[DFT (PBEsol)] SrAuSn₂ (Cmcm), (001) surface, t_film = 4.6 Å (remark: doubtful): density of states within about 0.2 eV of the Fermi energy = 0.953 states/eV per atom
[HSE06 hybrid DFT] ScPt₂Ag (I4/mmm), neutral Sc vacancy defect (VSc), relative to the pure elements, supercell of 32 atoms (remark: doubtful: it includes the strain energy of another functional's geometry): E_form = 4.8 eV
[HISS] Rb₂K₂OBr₂ (I4/mmm), (001) surface, t_film = 8.6 Å: ionization energy = 3.8 eV
[r2SCAN meta-GGA] KNaLaTaO5 (P4/nmm), Ti substituting for Ta, 1 in 4: net spin magnetisation per cell = 1 μB, largest single-site spin moment (m_max) = 0.221 μB